ordered Sc0.5Al0.5N in P-4m2 | r2SCAN+rVV10 | energy of mixing from AlN and ScN in the F-43m structure: 110.6 meV/atom